Computed values

Within r2SCAN+DMFT at 600 K, paramagnetic, monoclinic VSiO<sub>3</sub> (space group C2/c, No. 15) is found to have a largest instantaneous local moment along one axis by DMFT of 3.01 μB, a paramagnet's largest lasting local moment along one axis by DMFT of 2.95 μB and a gap of the paramagnet by DMFT of 3.3 eV. Within r2SCAN+DMFT at 600 K, paramagnetic, cubic calcium niobium oxide Ca<sub>6</sub>NbO<sub>8</sub> (space group Fm-3m, No. 225) is found to have a largest instantaneous local moment along one axis by DMFT of 1.46 μB and a paramagnet's largest lasting local moment along one axis by DMFT of 0.87 μB. orthorhombic CuSiO<sub>3</sub> (space group Pmma, No. 51) was studied in PBEsol+DMFT at 600 K, paramagnetic, where its largest instantaneous local moment along one axis by DMFT equals 0.94 μB and its paramagnet's largest lasting local moment along one axis by DMFT equals 0.86 μB. BeMn2F6 (space group C2/c) was studied in r2SCAN+DMFT at 600 K, paramagnetic, where its largest instantaneous local moment along one axis by DMFT equals 4.94 μB, its paramagnet's largest lasting local moment along one axis by DMFT equals 4.94 μB and its gap of the paramagnet by DMFT equals 6.8 eV. orthorhombic calcium iron oxide CaFe<sub>2</sub>O<sub>3</sub> (space group Pmmn, No. 59) was studied in PBEsol+DMFT at 600 K, paramagnetic, where its largest instantaneous local moment along one axis by DMFT equals 3.85 μB, its paramagnet's largest lasting local moment along one axis by DMFT equals 3.82 μB and its gap of the paramagnet by DMFT equals 1.7 eV. Within r2SCAN+DMFT at 600 K with a fixed double counting, paramagnetic, tetragonal V-Mn-Fe compound V<sub>4</sub>MnFe<sub>2</sub> (space group P4/mmm, No. 123) (double counting: fixed, bands: r2scan, kelvin: 600) is found to have a largest instantaneous local moment along one axis by DMFT of 1.89 μB.